Calculated properties

Crystal, Symmetry, Case, Functional, Remark, Result, experiment
antimony(III) oxide fluoride (SbOF), "P21, monoclinic", -, HSE06+D3(BJ), -, calculated minimum vertical band gap 4.579 eV, -
MgLiCuSnS4, I-4, +3% biaxial strain in the (001) plane, LDA, -, calculated minimum vertical band gap 0.841 eV, -
ordered Ta0.5Nb0.5As2, "Cm, monoclinic", "+3% uniaxial strain along [001], other dimensions held", HISS+SOC, doubtful: the gap is so narrow that the bands may be crossed or inverted, calculated minimum vertical band gap 0.314 eV, -
AlB2N3, "Cm, monoclinic", +2% biaxial strain in the (001) plane, rev-vdW-DF2, -, calculated minimum vertical band gap 3.232 eV, -
Br6K2LaRb, "R3, rhombohedral", +1% biaxial strain in the (0001) plane, r2SCAN+D3(BJ), -, calculated minimum vertical band gap 4.553 eV, -
AsFO, "Pna21, orthorhombic", +2% uniaxial strain along [001], HSE06+D3(BJ), -, calculated minimum vertical band gap 5.583 eV; energy relative to the unstrained structure 0.440 meV/atom; uniaxial tensile stress (negative in compression) 0.407 GPa, -
BaHfV2O8, P-3m1, -1% biaxial strain in the (10-10) plane, r²SCAN, -, calculated minimum vertical band gap 3.544 eV, -
dipotassium diselenide (KSe), "P63/mmc, hexagonal", -, MS2, -, calculated minimum vertical band gap 1.490 eV, -
HgPb2Se6Sn3, "C2/m, monoclinic", -3% uniaxial strain along [010], HSE, -, calculated minimum vertical band gap 0.720 eV, -
Mg2Se4Ti, "Fd-3m, cubic", at 1.5 GPa, HSE12, -, calculated minimum vertical band gap 2.656 eV, -
ordered Mg0.6Zn0.4S0.2Te0.8, "Cm, monoclinic", on the lattice of Cd3Zn2STe4, B1WC, -, calculated minimum vertical band gap 2.434 eV, -
2H-carborundum, -, +2.25% shear strain between [11-20] and [1-100], mBEEF, -, calculated minimum vertical band gap 4.530 eV, "unstrained SiC (cubic, F-43m): smallest direct gap 6.0 eV (300 K)"